Computed values

Y₂Ag₂V₃O₁₀ (space group I4/mmm, no. 139) by PBE+U → lattice constant a 3.859 Å, lattice constant c 29.08 Å
La₂NiZnS₆ (space group R3̄, no. 148), (0001) plane strained biaxially by +3% by DFT (PBE) → lattice constant a 7.126 Å, lattice constant c 13.99 Å, density 4.813 g/cm³, mean distance to the nearest neighbour 2.488 Å, shortest distance from Ni to its first shell of neighbours 2.356 Å, longest distance from Ni to its first shell of neighbours 2.356 Å
Hf₂ZrTiS₈ (space group P2/m, no. 10), (001) plane strained biaxially by -1% by PBE+D3(BJ) → lattice constant a 6.093 Å, lattice constant b 3.520 Å, lattice constant c 11.42 Å, density 5.103 g/cm³, mean distance to the nearest neighbour 2.487 Å, shortest distance from S to its first shell of neighbours 2.438 Å
CsGeBrI₂ (space group P4/mmm, no. 123) by GW (G0W0 from PBE) → computed smallest direct gap 0.710 eV
ordered Zn₀.₂₅Cd₀.₇₅O (space group P4̄3m, no. 215), (111) in-plane biaxial strain of +1%, no out-of-plane cell relaxation by DFT (PBE) → mean distance to the nearest neighbour 2.107 Å, shortest distance from Zn to its first shell of neighbours 2.026 Å, longest distance from Zn to its first shell of neighbours 2.029 Å
ZnAl (space group R3̄m, no. 166) by WC → computed band gap 0.00 eV
PbSnI6 (space group R3), -0.8% uniaxial strain along [11-20] by DFT-LDA → computed smallest direct gap 0.711 eV
ordered Cd₀.₅Zn₀.₅Cl₂ (space group C2/m, no. 12) by r²SCAN+D3(BJ) → shear modulus (Hill average) 12.42 GPa, Young's modulus (Hill average) 31.93 GPa
BaPbZrHfO₆ (space group Pmmm, no. 47) by DFT (PBE) (remark: doubtful: it includes the strain energy of another functional's geometry) → formation energy -2.93 eV/atom
ordered Cd₀.₅Zn₀.₅S (space group P3m1, no. 156) by DFT (PBEsol) → volume 21.8 Å³/atom
FeScO2Cl2, sheet by DFT (PBE) (remark: not the ground state; doubtful) → electron affinity 6.66 eV
LiAg₄Sb₂ (space group R3̄m, no. 166) by PET-MAD-S 1.6 (machine-learned potential) → bulk modulus 45 GPa
GeSi3C3Sn (space group Cm) by DFT (PBEsol) → shortest distance from Si to its first shell of neighbours 1.913 Å, longest distance from Si to its first shell of neighbours 1.993 Å
Al2AsSb (space group P-4m2) by DFT (PBEsol) → elastic constant C33 91.86 GPa, elastic constant C44 42.18 GPa
KBaZrNbO6 (space group F-43m), +0.8% biaxial strain in the (001) plane by HSE06@PBE → computed band gap 4.17 eV
Hf4Zr3C3N4 (space group I4mm), -1% uniaxial strain along [100] by PET-MAD-S 1.6 (machine-learned potential) → volume 12.2 Å³/atom
Sc2InN3 (space group Immm), -3% uniaxial strain along [010], other dimensions held by DFT-LDA → hole mass (harmonic mean over directions) 0.489 m_e
ordered W₀.₅Mo₀.₅ (space group Ama2, no. 40) by DFT (PBEsol) → longest distance from Mo to its first shell of neighbours 3.083 Å
KLaTi₂O₆ (space group P4/mmm, no. 123), (001) plane strained biaxially by -1.2% by hybrid DFT (HSE06) → computed smallest direct gap 3.607 eV
AlBAsSb (space group R3m, no. 160) by PET-OMat-S (machine-learned potential) → formation energy 0.29 eV/atom
indium monotelluride (space group P6₃/mmc, no. 194), at the lattice parameters of InSe by PET-OMAD-S+D3(BJ) (machine-learned potential) → lowest optical phonon at the zone centre (negative if imaginary) -34.64 cm⁻¹
SrCaRu₂O₆ (space group I4̄2m, no. 121), (001) plane strained biaxially by -1.2% by DFT (PBE) → lattice constant a 5.423 Å, lattice constant c 8.069 Å, density 5.959 g/cm³, mean distance to the nearest neighbour 2.086 Å, shortest distance from Sr to its first shell of neighbours 2.552 Å, longest distance from Sr to its first shell of neighbours 2.712 Å
TaTiCo₆ (space group P6̄m2, no. 187) by MACE-MPA-0 (machine-learned potential) → volume 12.1 Å³/atom
ordered Cd₀.₅Mg₀.₅Cl₂, nanosheet, biaxially strained in plane by +0.8% by DFT (PBE) → computed band gap 4.14 eV